When gaseous MoI5 (name: molybdenum pentaiodide) is calculated with r²SCAN-D4//ωB97X-D3(BJ) (remark: not checked against measurements; this method's vertical and adiabatic electronic energies are in an impossible order, so at least one is poor; probably a little low, as the bonds to iodine come out too short), the E(neutral) − E(anion) at the anion's equilibrium geometry is 3.65 eV.
We ran B2GP-PLYP-D3(BJ)//ωB97X-D3(BJ) on gaseous VCl3(NEt2) (name: trichloro(diethylamido)vanadium) (remark: not checked against measurements) and found that its E(neutral) − E(anion) at the anion's equilibrium geometry is 3.77 eV.